DFT results

With HSE06 at r2SCAN's lattice, we obtain for the $\mathrm{P_{O}}$ defect in corundum (aluminum oxide) (charge state -1, C2 symmetry) a mean P–Al distance (defect P to 4 Al neighbours) of 2.122 Å.